First-principles data

At the r²SCAN level, Li on Ga's site in ZnInGaO4 in R3m shows a Bader charge on Li for defect charge state q = -2 of 0.90 e.